Computed values

cubic SrTiO₃, +2.4% uniaxial strain along [111] by PBEsol => strain energy 5.744 meV per atom, longitudinal stress in uniaxial tension (+) or compression (−) 6.561 GPa